Calculated properties

* zinc-blende beryllium sulfide: HSE06+D3(BJ) (remark: doubtful: it includes the strain energy of another functional's geometry) energy difference ΔE with respect to the wurtzite phase -8.08 meV/atom
* gallium nitride (P6_3/mmc, #194): vdW-DF3-opt1 energy difference ΔE with respect to the wurtzite phase 589.3 meV/atom
* CsCl-type cadmium oxide: RPA@r2SCAN energy difference ΔE with respect to the wurtzite phase 347.0 meV/atom